Relaxed structures from a DFT study of these cases:
- F on N's site with added H near the interface of Al2O3 on GaN(0001)
- F on N's site near the interface of Al2O3 on GaN(0001)

They can include metastable forms and reference structures, such as a clean host or a free molecule. Learned potentials proposed many of the starting structures, and made any amorphous part.

A periodic cell (Al52FGa75H5N74O79, charge +3), relaxed in r2SCAN:
286
Lattice="11.4785 0 0 -0.4415 11.47 0 -0.3313 -0.3754 23.6772" pbc="T T T"
N 8.747 2.468 0.116
N 2.537 4.005 0.073
N 7.871 5.505 0.051
N 0.805 10.089 0.06
N 6.548 0.18 0.231
N 0.346 1.697 0.187
N 10.957 4.796 0.151
N 4.763 6.268 0.188
N 6.975 8.564 0.163
N 3.915 9.363 0.204
N 1.693 7.067 0.267
N 10.049 7.846 0.313
N 9.164 10.908 0.28
Ga 5.172 1.488 0.671
Ga 2.168 2.199 0.693
Ga 7.363 3.747 0.674
Ga 4.321 4.467 0.742
Ga 2.559 10.63 0.743
Ga 8.304 0.743 0.843
Ga 10.483 3.012 0.766
Ga 1.24 5.243 0.793
Ga 9.579 6.017 0.811
Ga 6.568 6.759 0.771
Ga 3.493 7.574 0.82
Ga 0.349 8.359 0.842
Ga 5.679 9.839 0.819
Ga 10.975 11.349 0.786
Ga 8.692 9.105 0.884
N 5.195 1.449 2.665
N 2.119 2.204 2.672
N 10.507 2.973 2.722
N 7.403 3.735 2.678
N 4.318 4.49 2.712
N 1.241 5.263 2.745
N 6.54 6.793 2.733
N 2.552 10.63 2.709
N 10.961 11.387 2.734
N 8.291 0.706 2.775
N 9.617 6.023 2.773
N 3.449 7.567 2.765
N 0.36 8.333 2.793
N 8.729 9.104 2.822
N 5.656 9.867 2.759
Ga 3.444 0.944 3.326
Ga 0.362 1.706 3.345
Ga 5.65 3.217 3.322
Ga 2.563 3.973 3.34
Ga 7.838 5.5 3.345
Ga 4.776 6.27 3.337
Ga 3.881 9.367 3.35
Ga 6.515 0.194 3.355
Ga 8.731 2.494 3.362
Ga 10.952 4.746 3.354
Ga 1.69 7.039 3.369
Ga 10.057 7.811 3.375
Ga 6.95 8.574 3.379
Ga 0.806 10.133 3.37
Ga 9.186 10.909 3.37
N 6.525 0.188 5.314
N 3.437 0.94 5.297
N 0.351 1.697 5.318
N 8.742 2.482 5.333
N 5.652 3.225 5.293
N 2.554 3.977 5.314
N 10.952 4.737 5.324
N 7.842 5.512 5.311
N 4.778 6.283 5.303
N 1.685 7.032 5.346
N 6.946 8.588 5.332
N 3.876 9.365 5.313
N 0.794 10.129 5.326
N 9.187 10.91 5.329
N 10.053 7.811 5.386
Ga 5.197 1.453 5.934
Ga 2.113 2.194 5.947
Ga 4.329 4.497 5.906
Ga 1.23 5.232 5.932
Ga 9.604 5.973 5.896
Ga 6.538 6.797 5.941
Ga 3.475 7.572 5.893
Ga 0.38 8.346 5.869
Ga 8.697 9.143 5.88
Ga 5.636 9.886 5.944
Ga 2.56 10.638 5.944
Ga 11.392 -0.076 5.968
Ga 8.284 0.699 5.951
Ga 10.51 2.959 5.965
Ga 7.402 3.736 5.952
N -0.076 -0.106 7.942
N 8.29 0.68 7.918
N 5.187 1.456 7.891
N 2.101 2.189 7.92
N 10.519 2.968 7.948
N 7.415 3.751 7.917
N 4.324 4.513 7.861
N 1.216 5.243 7.947
N 9.613 5.999 7.907
N 6.552 6.818 7.903
N 3.458 7.576 7.872
N 0.357 8.315 7.894
N 8.718 9.135 7.873
N 5.639 9.895 7.905
N 2.541 10.619 7.904
Ga 10.019 7.822 8.057
Ga 1.702 7.038 8.29
Ga 3.442 0.925 8.541
Ga 8.733 2.459 8.536
Ga 5.635 3.233 8.51
Ga 2.592 3.963 8.498
Ga 4.782 6.287 8.476
Ga 6.956 8.621 8.516
Ga 3.88 9.369 8.507
Ga 6.511 0.214 8.566
Ga 0.347 1.672 8.58
Ga 10.919 4.746 8.592
Ga 7.842 5.531 8.57
Ga 0.805 10.083 8.574
Ga 9.184 10.899 8.559
H 10.714 7.612 9.984
N 5.623 3.263 10.448
N 2.618 3.948 10.448
N 4.789 6.306 10.41
F 1.822 7.008 10.354
N 6.481 0.27 10.535
N 3.43 0.91 10.504
N 8.735 2.457 10.478
N 7.864 5.547 10.541
N 6.993 8.667 10.453
N 3.876 9.368 10.452
N 0.842 10.017 10.521
N 9.203 10.874 10.514
N 0.334 1.641 10.599
N 10.898 4.756 10.619
N 10.201 7.774 10.85
Ga 7.389 3.726 11.047
Ga 2.139 2.176 11.099
Ga 4.364 4.553 11.108
Ga 1.226 5.036 11.09
Ga 6.543 6.857 11.084
Ga 3.687 7.639 11.145
Ga 5.651 9.948 11.107
Ga 8.275 0.686 11.196
Ga 5.13 1.544 11.199
Ga 10.45 2.91 11.159
Ga 8.728 9.134 11.15
Ga 2.573 10.61 11.152
Ga -0.517 11.29 11.177
Ga 9.551 5.996 11.411
Ga 0.169 8.708 11.801
H 8.345 0.59 12.729
O 1.75 5.536 12.676
O 6.537 7.384 12.833
O 1.884 2.363 12.935
O 7.281 3.345 12.857
O 4.78 4.816 12.925
O 3.816 7.557 12.936
O 5.283 10.008 12.905
O -0.211 10.284 12.889
O 4.631 2.046 12.986
O 9.014 8.902 12.966
O 2.525 10.73 13.026
O 10.347 2.876 13.087
O 9.004 6.109 13.2
O 0.225 7.803 13.409
Al 8.065 7.623 13.727
Al 5.604 3.379 13.775
Al 0.41 2.449 13.922
Al 8.648 2.915 13.942
Al 3.933 6.059 13.924
Al 5.27 8.384 13.862
Al 0.958 6.301 13.998
Al 4.084 10.882 14.009
Al 1.126 10.998 14.216
Al 3.07 2.287 14.321
Al 10.473 9.08 14.277
O 0.157 0.758 14.389
O 8.626 1.344 14.821
O -0.245 5.366 14.891
O 2.464 6.155 14.94
O 6.925 8.604 14.876
O 5.472 0.543 15.001
O 4.15 3.573 15.019
Al 9.403 5.753 14.971
O 5.062 6.847 15.041
O 4.251 9.433 15.023
O 3.021 0.599 15.098
O 6.703 2.995 15.198
O 9.004 4.039 15.193
O 9.571 7.665 15.173
Al 10.128 0.517 15.313
O 1.462 2.81 15.32
O 0.607 9.684 15.32
O 9.397 10.27 15.255
Al 6.983 1.178 15.603
O 7.529 5.957 15.666
Al 7.91 9.624 15.97
Al 6.451 7.293 16.154
Al 7.469 4.242 16.301
O 7.146 11.066 16.524
Al 4.5 0.851 16.555
Al 2.465 6.559 16.63
O 10.622 1.574 16.666
Al -0.093 5.278 16.668
Al 4.093 9.198 16.721
Al 4.308 3.962 16.755
Al 0.842 2.24 16.881
O 0.739 6.786 16.943
O 2.631 8.276 16.875
Al 0.918 8.945 16.937
O 9.738 5.855 16.994
O 7.892 8.286 17.136
O 6.145 1.476 17.218
Al 9.533 7.633 17.155
O 3.768 2.356 17.307
O 5.911 4.517 17.366
O 5.301 8.03 17.376
O 0.26 3.792 17.536
O 3.184 5.197 17.484
O 10.675 8.952 17.472
O 4.008 10.786 17.509
O 8.551 3.8 17.748
Al 9.6 2.422 17.899
Al 7.131 0.359 18.063
O 1.577 1.437 18.257
O 1.525 9.82 18.494
O 8.601 1.114 18.559
Al 9.068 5.332 18.733
O 9.666 7.205 19.043
Al 3.325 2.311 19.053
Al 5.079 7.678 19.104
Al 5.892 4.637 19.206
Al 10.299 9.373 19.162
Al 1.576 -0.05 19.259
O 5.942 10.819 19.282
O -0.602 11.076 19.325
O 10.586 2.244 19.376
Al 2.936 5.327 19.439
O 4.656 6.009 19.442
O 8.706 10.153 19.402
Al 4.135 10.653 19.427
Al 0.325 3.535 19.458
O 2.163 3.674 19.472
O 10.7 4.977 19.494
O 1.67 6.641 19.479
O 3.758 8.825 19.457
O 3.433 0.578 19.644
Al 9.885 0.542 19.668
O 4.829 3.264 19.678
O 7.537 5.185 19.703
Al 1.949 8.448 19.681
Al -0.213 6.688 19.859
Al 7.139 9.692 19.884
O 6.514 8.105 19.953
O 0.107 8.507 20.105
O 1.605 -0.297 21.166
O 6.748 2.083 21.329
O 0.512 3.618 21.347
O 3.05 5.16 21.343
O 9.333 0.674 21.386
O 4.012 10.614 21.368
O 5.814 4.771 21.546
O 2.046 8.64 21.497
O 3.422 2.281 21.552
Al 5.259 2.939 21.569
O 8.967 3.87 21.592
O 10.79 6.335 21.596
Al 3.19 0.45 21.702
Al 7.606 5.139 21.659
O 8.028 6.925 21.737
O 7.254 9.771 21.653
Al 2.241 3.641 21.849
O 4.846 7.641 21.756
O 10.038 9.283 21.76
Al 0.488 9.586 21.799
Al 8.35 2.155 21.913
Al 6.643 8.08 21.901
Al 10.601 4.54 21.952
Al 4.495 5.899 22.007
Al 3.675 8.993 22.028
Al 8.776 10.509 22.131
Al 9.628 7.545 22.161
H -0.006 1.307 22.843
H 6.25 -0.228 22.886
H 1.359 6.725 22.924
N 3.104 0.515 23.664
N 5.274 2.867 23.651

A periodic cell (Al52FGa75H5N74O79, charge +2, net moment 1 μB), relaxed in r2SCAN:
286
Lattice="11.4785 0 0 -0.4415 11.47 0 -0.3313 -0.3754 23.6772" pbc="T T T"
N 7.858 5.497 0.038
N 8.742 2.454 0.114
N 2.529 4.009 0.078
N 10.95 4.79 0.133
N 6.962 8.553 0.145
N 0.795 10.081 0.051
N 6.542 0.169 0.225
N 0.338 1.687 0.186
N 4.751 6.261 0.174
N 3.899 9.353 0.198
N 1.682 7.06 0.263
N 10.039 7.834 0.312
N 9.151 10.892 0.281
Ga 5.167 1.48 0.671
Ga 2.161 2.195 0.689
Ga 7.36 3.739 0.676
Ga 4.316 4.465 0.748
Ga 2.546 10.625 0.747
Ga 10.477 3.01 0.765
Ga 1.224 5.242 0.803
Ga 9.571 6.004 0.809
Ga 6.559 6.752 0.772
Ga 3.48 7.563 0.827
Ga 0.34 8.353 0.844
Ga 5.671 9.827 0.816
Ga 10.964 11.338 0.793
Ga 8.3 0.731 0.851
Ga 8.678 9.089 0.888
N 5.198 1.449 2.658
N 2.119 2.209 2.66
N 10.506 2.979 2.717
N 7.405 3.737 2.677
N 4.319 4.492 2.709
N 6.544 6.795 2.734
N 2.55 10.631 2.709
N 10.957 11.382 2.738
N 8.295 0.698 2.778
N 1.233 5.269 2.751
N 9.617 6.022 2.758
N 3.446 7.564 2.766
N 0.361 8.335 2.781
N 8.729 9.097 2.809
N 5.664 9.86 2.755
Ga 3.443 0.951 3.323
Ga 0.362 1.709 3.34
Ga 5.652 3.221 3.326
Ga 2.561 3.979 3.342
Ga 4.781 6.273 3.344
Ga 3.887 9.368 3.348
Ga 6.517 0.19 3.359
Ga 8.733 2.489 3.364
Ga 10.942 4.755 3.376
Ga 7.85 5.505 3.363
Ga 1.681 7.049 3.391
Ga 10.059 7.809 3.384
Ga 6.967 8.576 3.407
Ga 0.803 10.124 3.388
Ga 9.182 10.888 3.393
N 6.53 0.192 5.313
N 3.441 0.962 5.284
N 0.361 1.715 5.301
N 8.748 2.474 5.326
N 5.658 3.238 5.292
N 2.56 3.99 5.309
N 10.943 4.757 5.337
N 7.871 5.527 5.323
N 4.79 6.293 5.302
N 10.073 7.815 5.341
N 3.9 9.376 5.301
N 0.8 10.128 5.341
N 9.19 10.882 5.345
N 1.682 7.054 5.362
N 6.991 8.598 5.359
Ga 5.204 1.461 5.932
Ga 7.421 3.748 5.943
Ga 4.331 4.511 5.913
Ga 1.229 5.243 5.934
Ga 6.556 6.806 5.948
Ga 3.484 7.588 5.889
Ga 0.341 8.348 5.947
Ga 2.58 10.653 5.922
Ga 11.39 -0.055 5.954
Ga 8.298 0.685 5.955
Ga 2.116 2.212 5.955
Ga 10.514 2.969 5.963
Ga 9.628 6.039 5.977
Ga 8.769 9.095 5.992
Ga 5.664 9.884 5.954
N -0.079 -0.055 7.905
N 8.304 0.667 7.916
N 5.197 1.472 7.885
N 2.105 2.227 7.933
N 10.522 2.962 7.933
N 7.427 3.755 7.899
N 4.323 4.537 7.872
N 1.22 5.257 7.934
N 9.64 6.047 7.947
N 6.573 6.83 7.902
N 3.487 7.604 7.855
N 0.373 8.349 7.942
N 5.673 9.896 7.914
N 2.591 10.67 7.866
N 8.819 9.079 7.963
Ga 1.72 7.063 8.257
Ga 8.737 2.453 8.519
Ga 5.647 3.251 8.487
Ga 2.585 4.002 8.523
Ga 4.805 6.319 8.471
Ga 7.019 8.628 8.528
Ga 3.896 9.398 8.495
Ga 0.832 10.165 8.47
Ga 6.523 0.225 8.558
Ga 3.448 0.97 8.554
Ga 0.355 1.691 8.61
Ga 10.908 4.744 8.565
Ga 7.866 5.537 8.552
Ga 9.211 10.885 8.573
Ga 10.128 7.791 8.672
F 1.99 6.872 10.229
N 5.614 3.277 10.416
N 4.82 6.351 10.407
N 0.896 10.303 10.387
N 6.473 0.285 10.527
N 3.419 1.001 10.52
N 8.708 2.438 10.454
N 2.61 4.013 10.517
N 7.817 5.514 10.521
N 7.031 8.68 10.471
N 3.873 9.424 10.454
N 9.229 10.88 10.531
N 0.343 1.667 10.632
N 10.861 4.698 10.559
N 10.131 7.694 10.674
H 0.754 9.335 10.716
Ga 7.373 3.707 11.029
Ga 10.418 2.889 11.143
Ga 4.399 4.591 11.066
Ga 1.16 5.028 11.081
Ga 6.571 6.878 11.09
Ga 3.69 7.684 11.116
Ga 8.828 9.103 11.146
Ga 5.685 9.954 11.069
Ga 8.28 0.669 11.18
Ga 5.129 1.578 11.194
Ga 2.115 2.24 11.194
Ga 2.601 10.702 11.171
Ga -0.071 -0.168 11.261
Ga 9.511 5.953 11.315
Ga 0.253 7.814 11.953
O 1.005 6.081 12.505
H 8.316 0.609 12.718
O 7.222 3.329 12.844
O 4.809 4.815 12.893
O 6.629 7.389 12.856
O 3.92 7.552 12.9
O 5.357 9.996 12.884
O 4.601 2.071 12.956
O 1.782 2.735 13.018
O 10.212 2.926 13.035
O 9.1 8.987 12.989
O -0.148 10.57 12.977
O 2.579 10.907 13.053
O 9.027 6.097 13.161
Al 8.184 7.672 13.722
Al 5.569 3.35 13.761
O 0.124 7.922 13.825
Al 5.358 8.391 13.846
Al 8.581 2.869 13.897
Al 4.092 6.082 13.892
Al 4.159 10.837 13.933
Al 0.26 2.912 14.048
Al 1.557 -0.181 14.206
Al 10.551 9.352 14.154
Al 0.812 6.324 14.297
Al 2.921 2.481 14.429
O 0.132 1.105 14.458
O -0.275 4.884 14.696
O 2.545 6.021 14.707
O 8.572 1.318 14.815
Al 9.267 5.665 14.944
O 6.964 8.621 14.885
O 5.4 0.518 14.987
O 4.148 3.642 15.029
O 4.253 9.408 14.984
O 5.107 6.874 15.062
O 2.887 0.829 15.192
O 6.627 2.947 15.207
O 8.904 3.962 15.198
O 9.442 7.533 15.174
Al 10.127 0.591 15.289
O 9.437 10.314 15.278
O 0.652 10.049 15.389
O 1.434 3.029 15.474
Al 6.926 1.14 15.595
O 7.484 5.88 15.785
Al 7.947 9.638 15.979
Al 6.5 7.314 16.173
Al 7.402 4.158 16.346
O 0.748 6.478 16.307
Al 2.489 6.499 16.42
Al 4.403 0.857 16.517
Al -0.122 4.985 16.51
O 7.12 11.049 16.52
Al 4.042 9.16 16.678
O 10.573 1.486 16.753
Al 4.293 3.958 16.772
O 2.521 8.234 16.786
Al 0.805 2.144 16.887
O 9.817 5.753 16.949
Al 0.973 9.233 16.891
Al 9.567 7.544 17.047
O 7.938 8.292 17.146
O 6.081 1.43 17.209
O 3.74 2.369 17.33
O 5.881 4.452 17.42
O 3.167 5.226 17.424
O 5.28 8.034 17.358
O 10.794 8.806 17.413
O 3.921 10.758 17.458
O 0.105 3.65 17.601
O 8.53 3.753 17.769
Al 9.596 2.39 17.962
Al 7.092 0.341 18.055
O 1.551 1.419 18.292
O 1.545 9.865 18.504
O 8.552 1.088 18.597
Al 9.061 5.287 18.71
O 9.665 7.155 18.97
Al 3.313 2.312 19.072
Al 5.046 7.656 19.08
Al 10.281 9.304 19.079
Al 5.87 4.618 19.248
O 5.898 10.764 19.244
Al 1.54 -0.043 19.298
O 1.585 6.632 19.34
O -0.629 11.017 19.272
O 2.131 3.685 19.422
Al 2.883 5.336 19.379
O 4.612 5.99 19.419
O 3.708 8.786 19.402
O 8.691 10.089 19.35
Al 4.084 10.623 19.387
O 10.553 2.175 19.46
Al 0.291 3.476 19.485
O 10.659 4.926 19.549
Al 1.901 8.428 19.644
Al 9.851 0.47 19.667
O 3.42 0.573 19.653
O 4.812 3.237 19.708
O 7.529 5.169 19.701
Al -0.258 6.657 19.845
Al 7.117 9.651 19.848
O 6.483 8.067 19.933
O 0.074 8.488 20.073
O 1.57 -0.304 21.167
O 6.734 2.066 21.335
O 2.998 5.181 21.311
O 3.971 10.577 21.341
O 9.302 0.622 21.384
O 0.51 3.593 21.355
O 3.385 2.279 21.546
O 5.791 4.769 21.519
O 2.013 8.609 21.463
Al 5.245 2.921 21.578
O 8.949 3.848 21.595
O 10.78 6.334 21.59
O 7.24 9.743 21.618
Al 3.175 0.438 21.695
Al 7.595 5.125 21.657
O 8.017 6.914 21.722
O 4.817 7.631 21.736
O 10.024 9.262 21.763
Al 0.457 9.567 21.794
Al 8.342 2.128 21.909
Al 2.228 3.651 21.866
Al 10.586 4.527 21.929
Al 6.622 8.061 21.887
Al 4.462 5.891 21.991
Al 3.639 8.97 22.025
Al 8.752 10.474 22.141
Al 9.613 7.531 22.169
H -0.016 1.295 22.842
H 6.249 -0.235 22.881
H 1.349 6.713 22.92
N 5.264 2.861 23.643
N 3.099 0.507 23.654

A periodic cell (Al52FGa75H5N74O79, charge +2, net moment 1 μB), relaxed in r2SCAN:
286
Lattice="11.4785 0 0 -0.4415 11.47 0 -0.3313 -0.3754 23.6772" pbc="T T T"
N 7.861 5.51 0.043
N 8.738 2.471 0.112
N 2.528 4.012 0.068
N 10.948 4.8 0.146
N 0.797 10.096 0.054
N 6.542 0.181 0.228
N 0.334 1.7 0.186
N 4.756 6.272 0.186
N 6.966 8.564 0.156
N 3.908 9.367 0.206
N 1.684 7.071 0.257
N 10.041 7.85 0.298
N 9.157 10.912 0.273
Ga 5.167 1.492 0.669
Ga 2.158 2.205 0.687
Ga 7.356 3.755 0.681
Ga 4.313 4.474 0.745
Ga 2.549 10.633 0.75
Ga 8.298 0.746 0.846
Ga 10.472 3.02 0.77
Ga 1.229 5.251 0.798
Ga 9.57 6.024 0.811
Ga 6.561 6.764 0.783
Ga 3.482 7.576 0.823
Ga 0.34 8.364 0.837
Ga 5.675 9.84 0.827
Ga 10.966 11.351 0.795
Ga 8.684 9.106 0.882
N 5.193 1.465 2.655
N 2.111 2.221 2.655
N 10.494 2.994 2.717
N 7.398 3.756 2.679
N 4.311 4.507 2.707
N 1.225 5.28 2.743
N 6.534 6.808 2.742
N 2.545 10.64 2.712
N 10.95 11.395 2.739
N 8.286 0.715 2.773
N 9.605 6.042 2.759
N 3.438 7.575 2.758
N 0.352 8.348 2.773
N 8.722 9.112 2.806
N 5.657 9.874 2.763
Ga 3.438 0.964 3.312
Ga 0.351 1.725 3.331
Ga 5.644 3.237 3.324
Ga 2.553 3.993 3.337
Ga 4.767 6.289 3.349
Ga 6.508 0.206 3.357
Ga 8.722 2.506 3.365
Ga 10.931 4.773 3.369
Ga 7.84 5.523 3.372
Ga 1.673 7.062 3.378
Ga 10.054 7.826 3.386
Ga 6.96 8.588 3.409
Ga 3.88 9.37 3.35
Ga 0.795 10.133 3.386
Ga 9.169 10.904 3.384
N 6.515 0.207 5.31
N 3.436 0.977 5.269
N 0.339 1.735 5.29
N 8.729 2.496 5.328
N 5.649 3.258 5.287
N 2.547 4.004 5.298
N 10.919 4.78 5.328
N 7.85 5.55 5.335
N 4.762 6.315 5.309
N 1.662 7.063 5.335
N 10.06 7.836 5.346
N 3.885 9.37 5.303
N 0.785 10.136 5.343
N 9.162 10.899 5.336
N 6.972 8.609 5.361
Ga 11.363 -0.039 5.92
Ga 5.196 1.484 5.925
Ga 2.101 2.221 5.928
Ga 4.32 4.527 5.906
Ga 1.212 5.265 5.918
Ga 3.434 7.588 5.919
Ga 5.644 9.898 5.948
Ga 2.578 10.665 5.892
Ga 8.277 0.708 5.952
Ga 10.495 2.996 5.955
Ga 7.403 3.769 5.953
Ga 9.609 6.062 5.98
Ga 6.524 6.823 5.961
Ga 0.342 8.341 5.955
Ga 8.746 9.112 5.982
N 2.596 10.681 7.83
N 11.354 -0.034 7.872
N 8.278 0.701 7.918
N 5.194 1.503 7.879
N 2.086 2.213 7.896
N 10.493 2.994 7.929
N 7.409 3.786 7.914
N 4.313 4.552 7.858
N 1.186 5.235 7.888
N 6.522 6.85 7.923
N 3.412 7.6 7.892
N 0.367 8.354 7.948
N 5.644 9.918 7.905
N 9.613 6.087 7.958
N 8.773 9.105 7.954
Ga 0.82 10.203 8.356
Ga 3.447 0.976 8.512
Ga 8.718 2.486 8.53
Ga 5.628 3.282 8.505
Ga 2.572 3.994 8.47
Ga 4.744 6.334 8.495
Ga 1.662 7.013 8.466
Ga 6.973 8.65 8.526
Ga 3.873 9.392 8.493
Ga 6.501 0.243 8.558
Ga 0.325 1.713 8.558
Ga 10.883 4.777 8.567
Ga 7.838 5.574 8.561
Ga 10.103 7.846 8.641
Ga 9.17 10.906 8.55
N 0.895 10.328 10.283
N 5.601 3.323 10.447
N 2.59 3.992 10.416
N 4.7 6.38 10.44
H 0.866 9.323 10.384
N 3.879 9.445 10.439
N 6.471 0.32 10.531
N 3.435 1.004 10.473
N 8.718 2.498 10.475
N 7.794 5.583 10.536
N 6.951 8.704 10.473
N 9.177 10.9 10.522
N 0.309 1.667 10.584
N 10.85 4.78 10.583
N 10.082 7.822 10.65
Ga 1.215 5.228 10.909
Ga 7.368 3.763 11.046
Ga -0.097 -0.175 11.141
Ga 2.105 2.243 11.064
Ga 10.447 2.958 11.14
Ga 4.315 4.602 11.096
Ga 6.481 6.898 11.084
Ga 5.637 10 11.1
Ga 2.606 10.714 11.103
Ga 8.266 0.73 11.185
Ga 5.125 1.601 11.178
Ga 3.609 7.745 11.204
Ga 8.69 9.15 11.16
Ga 9.504 6.037 11.32
F 1.631 7.902 11.276
Ga -0.12 8.4 11.947
O 1.613 5.474 12.612
H 8.326 0.634 12.721
O 6.544 7.389 12.85
O -0.126 10.151 12.761
O 1.89 2.326 12.914
O 7.266 3.351 12.859
O 4.759 4.815 12.93
O 5.297 10.026 12.911
O 4.631 2.034 12.989
O 3.862 7.574 12.978
O 9.058 8.893 12.993
O 2.541 10.741 12.98
O 10.338 2.857 13.081
O 9.02 6.117 13.18
O 0.091 7.689 13.595
Al 8.074 7.612 13.726
Al 5.592 3.373 13.77
Al 0.409 2.403 13.878
Al 8.649 2.897 13.915
Al 3.96 6.073 13.933
Al 5.286 8.4 13.868
Al 0.921 6.184 14
Al 4.081 10.891 13.999
Al 1.129 10.944 14.147
O 0.13 0.685 14.286
Al 3.076 2.25 14.289
Al 10.464 9.024 14.383
O 8.618 1.332 14.822
O -0.271 5.28 14.928
O 2.457 6.093 14.903
O 6.927 8.594 14.89
O 5.467 0.54 15.007
O 4.134 3.54 15.018
Al 9.39 5.723 14.957
O 4.255 9.443 15.022
O 3.024 0.56 15.072
O 5.056 6.838 15.082
O 6.675 2.98 15.205
O 8.968 4.019 15.181
O 9.514 7.635 15.224
Al 10.127 0.498 15.278
O 1.446 2.74 15.295
O 0.59 9.677 15.311
O 9.392 10.25 15.286
Al 6.974 1.175 15.604
O 7.517 5.938 15.688
Al 7.896 9.611 15.993
Al 6.447 7.282 16.169
Al 7.454 4.219 16.299
O 7.127 11.054 16.523
Al 4.494 0.837 16.552
O 10.635 1.543 16.634
Al 2.465 6.533 16.589
Al 4.3 3.939 16.746
Al -0.111 5.253 16.691
Al 4.085 9.188 16.715
O 2.625 8.254 16.839
Al 0.848 2.213 16.869
O 0.742 6.758 16.925
Al 0.915 8.917 16.929
O 9.725 5.83 17.021
O 6.136 1.466 17.227
Al 9.502 7.604 17.177
O 7.87 8.281 17.169
O 3.755 2.337 17.309
O 5.898 4.494 17.37
O 5.292 8.033 17.384
O 0.254 3.757 17.533
O 3.175 5.181 17.47
O 10.67 8.915 17.466
O 3.997 10.774 17.511
O 8.547 3.766 17.742
Al 9.61 2.394 17.873
Al 7.124 0.348 18.061
O 1.569 1.415 18.254
O 8.607 1.09 18.537
O 1.518 9.797 18.481
Al 9.058 5.296 18.734
Al 3.322 2.299 19.057
O 9.655 7.198 19.057
Al 5.066 7.671 19.105
Al 5.881 4.625 19.206
Al 10.292 9.35 19.159
Al 1.571 -0.07 19.251
O 5.937 10.807 19.282
O -0.608 11.054 19.314
O 10.583 2.222 19.362
Al 2.927 5.316 19.427
O 4.645 6 19.429
O 8.701 10.137 19.391
Al 4.13 10.642 19.426
Al 0.319 3.515 19.454
O 2.155 3.663 19.461
O 10.701 4.963 19.481
O 1.66 6.629 19.475
O 3.744 8.815 19.453
O 3.427 0.565 19.641
Al 9.88 0.523 19.659
O 4.819 3.253 19.68
O 7.528 5.169 19.698
Al 1.939 8.434 19.684
Al -0.221 6.674 19.858
Al 7.135 9.675 19.877
O 6.501 8.093 19.953
O 0.104 8.493 20.103
O 1.599 -0.305 21.155
O 6.741 2.082 21.322
O 0.504 3.608 21.341
O 3.044 5.152 21.334
O 9.322 0.668 21.374
O 4.005 10.606 21.365
O 3.409 2.275 21.544
O 5.804 4.77 21.536
O 2.038 8.635 21.497
Al 5.252 2.936 21.574
O 8.961 3.866 21.585
O 10.779 6.324 21.589
O 7.251 9.763 21.644
Al 3.182 0.443 21.702
Al 7.597 5.136 21.665
O 8.018 6.921 21.727
O 4.833 7.637 21.749
O 10.031 9.281 21.747
Al 0.48 9.584 21.802
Al 8.342 2.151 21.912
Al 2.232 3.639 21.851
Al 6.633 8.075 21.902
Al 10.594 4.532 21.956
Al 4.485 5.896 22.009
Al 3.666 8.989 22.036
Al 8.769 10.505 22.13
Al 9.619 7.541 22.152
H -0.024 1.307 22.842
H 6.245 -0.231 22.884
H 1.353 6.725 22.914
N 5.266 2.872 23.644
N 3.097 0.516 23.659
